With G0W0@ωB97X-D3(BJ)//ωB97X-D3(BJ), we obtain for gaseous As(SH)2 (name: bis(sulfanyl)arsenic) (remark: not checked against measurements) a binding energy of occupied level 7 (counted from the highest, with levels of like energy grouped) of 11.4 eV, a binding energy of occupied level 8 (counted from the highest, with levels of like energy grouped) of 12.3 eV, a binding energy of occupied level 9 (counted from the highest, with levels of like energy grouped) of 13.8 eV, a binding energy of occupied level 10 (counted from the highest, with levels of like energy grouped) of 14.7 eV, a binding energy of occupied level 11 (counted from the highest, with levels of like energy grouped) of 17.9 eV and a binding energy of occupied level 12 (counted from the highest, with levels of like energy grouped) of 18.6 eV.

Calculations on a Si atom (in C2H7NSi; bonded to H and N, and to 2 O of the surface) of the adsorbed product of the step O-H* + O-SiH(NMe2)2* → (O)2SiH(NMe2)* + HNMe2 (earlier: SiH(NMe2)3 binds at O-H and loses NMe2 as HNMe2) on amorphous InGaZnO4 with 6.9 OH per nm² (coverage 0.86 per nm²) with HSE06 ΔSCF on r2SCAN+rVV10 geometries (remark: not checked against measurements; one small patch, and a learned potential made the glass; the surface is metastable, as it has a lower form; the product may have lower forms) yield a core-level Si 2p3/2 binding-energy shift (relative to Si bonded to H and 3 N in gaseous SiH(NMe2)3) of -0.19 eV.

With HSE06 ΔSCF on r2SCAN geometries, we obtain for a metal with a share of the trapped electrons at an O vacancy holding one H (charge -1; with two electrons trapped on metals) in In-Ga-Zn oxide (amorphous, 1:2:1 metal atomic ratio) (remark: not checked against measurements; a learned potential made the glass; some sites may ionize in a larger cell; most sites are probably less stable than at charge +1) a scatter (1σ) of the core-level Zn 2p binding-energy shift (over 7 sites where that is Zn) of 0.22 eV.

Calculations on a C atom (bonded to O and Co, and to 2 Ru and Al of the surface; one of 2 alike) of intact adsorbed dicobalt hexacarbonyl tert-butylacetylene on clean RuAl(110) slab (coverage 1.00 × 10¹⁴ cm⁻²) with RPBE ΔSCF on r2SCAN+rVV10 geometries (remark: its lab check passed, but had no case like this; partly dissociated, with a bond stretched by over 18%; at best metastable, as a reacted form is lower) yield a core-level C 1s binding energy (from the Fermi level, calibrated to one measured line) of 285.34 eV.

Calculations on cleavage fracture on a (111) plane decorated with Sn_Cu substitutional defects in Cu (Fm$\bar{3}$m) (6.03 Sn atoms/nm² (1 per 3 primitive surface cells), charge-neutral supercell, cleaved between atomic layers 2.06 Å apart) with r2SCAN+rVV10 on r2SCAN geometries (remark: not checked against measurements) yield a relaxed work of separation (both faces together) of 2.27 J/m².

With PBEsol ΔSCF on r2SCAN+rVV10 geometries, we obtain for an O atom (bonded to C; 3.0 Å above the adsorbate-free surface's top heavy atom; one of 3 alike) of intact adsorbed Mo(CO)6 on bare monoclinic HfO2(001) (coverage 0.95 per nm²) (remark: its lab check passed, but had no case like this; the surface is metastable, as it has a lower form; a bond of the surface opens) a core-level O 1s binding energy (from the vacuum level of the adsorbate-free surface, calibrated to one measured line) of 538.40 eV and a core-level O 1s binding-energy shift (relative to the substrate's own line) of 2.22 eV.

Calculations on the reaction MoO2(acac)2* → MoO2(CH3C(O)CHC(CH2)O)(acac)* + H* on Mo(321) precovered with 9.0 NH per nm² (1.67 nm² cell, acac: acetylacetonate) with harmonic transition-state theory on rev-vdW-DF2 (remark: this method missed its lab check on clean surfaces' barriers; the layer rearranges into a higher form than its reference, and a lower one may exist; the search may have missed a lower arrangement of the layer; may be too fast, as any rise to the separated fragments isn't counted) yield a log10 of the forward rate constant in s⁻¹ (200 °C) of 9.7, a log10 of the forward rate constant in s⁻¹ (300 °C) of 10.3, a log10 of the forward rate constant in s⁻¹ (400 °C) of 10.8 and a log10 of the reaction probability per collision from the gas (300 °C, if the layer doesn't block it) of 0.0.

With HSE06 on r2SCAN geometries, we obtain for an In atom (with a share of the trapped electrons; neighbours O at 2.14, 2.20 and 2.38 Å; nearest metal In at 3.33 Å; 2.53 Å from the defect) at interstitial H (charge -1; as a hydroxyl; nearest metals Ga at 2.4 Å, In at 2.5 Å, In at 2.7 Å, In at 2.9 Å and In at 3.0 Å) in amorphous In-Ga oxide (In:Ga = 2:1) (remark: such values missed their lab check, which had only other elements; a learned potential made the glass; the structure isn't a minimum in HSE06; it may ionize in a larger cell; metals trap two of the electrons, and in HSE06 such forms are almost never as stable as charge +1; the sign means little, as η is near 1) a quadrupole coupling C_Q of ¹¹⁵In of -276 MHz and a field-gradient asymmetry η of 0.87.

With HSE, we obtain for a Cl atom occupying an O lattice site adjacent to a Nb atom occupying a Zr lattice site (Cl$_{\mathrm{O}}$–Nb$_{\mathrm{Zr}}$) in monoclinic ZrO$_{2}$ (P2$_{1}$/c) (ground-state structure at each charge state q) (remark: the supercell may bias an open shell's anisotropy; not checked against measurements) a slope of the formation energy with tensile biaxial strain in the (001) plane (charge +1, Fermi level at the valence band top) of -174 meV/% and a slope of the formation energy with tensile strain under uniaxial stress along [100] (charge +1, Fermi level at the valence band top) of 23 meV/%.

Calculations on the nucleophilic cleavage by F⁻ of the Si–N bond in the SiF$_{3}$-NHSiH$_{3}$ cluster model of Si3N4 in aqueous media (with 2 extra explicit water molecules and 1 M etchant, via an associative route) with ωB97M-V/SMD//B3LYP-D4 (remark: this method missed its lab check) yield an electronic energy of the third intermediate relative to the separated reactants (adduct) of -141.0 kJ/mol, an electronic energy of the fourth transition state relative to the separated reactants (Si-N breaks) of -111.9 kJ/mol and an electronic energy of the product complex relative to the separated reactants of -133.6 kJ/mol.

With ωB97M-V/C-PCM//B3LYP-D4, we obtain for the aqueous cleavage of the Si-Si bond of SiH-Si at a corner of a ten-atom cage cut from silicon and capped with H, as on a (111) face (a cluster model of silicon) by water (helped by H3PO4) (3 further explicit waters, etchant at 1 mol/L, associative path) (remark: this method missed its lab check; the change with temperature is unreliable) a log10 of the Eyring rate per bond in s⁻¹ (80 °C, 1 mol/L of etchant) of -13.7 and a log10 of the Eyring rate per bond in s⁻¹ (160 °C, 1 mol/L of etchant) of -10.5.

Calculations on an Al atom occupying a Zn lattice site (Al$_{\mathrm{Zn}}$) in ZnTe (1E20 defects/cc, defect charge +1, free-carrier scattering off) with r2SCAN + T-matrix and Boltzmann transport (remark: this method missed its lab check on dopants that give free carriers; the defect's scattering is probably a little low) yield a lattice thermal conductivity at 300 K (with only the defect's force-constant change) of 17.1 W/(m K).